First-principles data

We ran GGA-PBEsol on GeCd2Zn3O6 (space group R3) (remark: without LO-TO splitting) and found that its ω_max(Γ) is 577 cm⁻¹.
When HfTiN2S (space group I4mm) is calculated with LC-ωPBE+SOC (remark: without LO-TO splitting), the ω_max(Γ) is 711 cm⁻¹.